Computed values

Ag4Al3GaO4Se4 (R3m) was studied in SevenNet-0 (machine-learned potential) (remark: doubtful: it includes the strain energy of another functional's geometry), where its ΔH_mix relative to AgAlOSe (R3m) and AgGaOSe (R3m) equals -5.145 meV/atom.